## La2In (Pnma), (001)-oriented surface, 19.5 Å thick layer
GGA-PBEsol results
⟨dNN⟩: 3.234 Å
slab thickness d between the centres of the outermost atoms: 17.86 Å
shortest nearest-neighbor distance: 3.098 Å

## WPO5 (C2/c), Cl_O center (site 2 of 3), 1 in every 20 substituted
r²SCAN results
lattice parameter a: 6.969 Å
length of lattice vector b: 8.273 Å
c-axis length: 7.287 Å
average distance from the dopant atom to the nearest neighboring atom: 2.084 Å
relative change in volume per atom: 4.042 %

## TiPt6Sn (P4/mmm)
GGA-PBEsol results
density of states within about 0.4 eV of the Fermi energy: 0.450 states/eV per atom

## Ni2SnAs (Pmmn), Cd substituting for Sn, 1 in 8
SevenNet-l3i5 (machine-learned potential) results
substitution energy: 0.57 eV

## BaPdGe (P213)
MACE-MPA-0 (machine-learned potential) results
E_form: -0.73 eV atom⁻¹

## Zr3Ti2N5 (Immm), (010) surface, 6.7 Å film
HSE12s results
vacuum work function: 2.16 eV

## Ti2Cr2CuTe8 (Imm2)
GGA-PBEsol results
E_form: -0.38 eV atom⁻¹

## ScAgTe2 (P-42_1m), (101)-oriented surface, 15.1 Å thick layer
HSE results
electron affinity (EA): 4.08 eV